First-principles data

According to r2SCAN, quasi-harmonic to first order, BaSn3O4 (P-62c) has an average linear CTE at 300 K (r2SCAN) of 15.4 ×10⁻⁶ K⁻¹, an average linear thermal expansion coefficient from 300 to 1000 K calculated with r2SCAN of 16.5 ×10⁻⁶ K⁻¹, a mode-averaged Grüneisen parameter at 300 K calculated with the r²SCAN functional of 0.94, a r2SCAN thermal pressure coefficient at 300 K of 1.69 MPa/K, a linear thermal expansion coefficient along the a axis at 300 K (r2SCAN) of 17.6 ×10⁻⁶ K⁻¹ and an α_b (300 K, r2SCAN) of 17.6 ×10⁻⁶ K⁻¹.